Simulation summary

compound, symmetry, functional, volume [Å³/atom]
SbTeBr, P3m1, rVV10, 33.9
Sn₄RuP₄, P1, PET-OMat-S (machine-learned potential), 22.6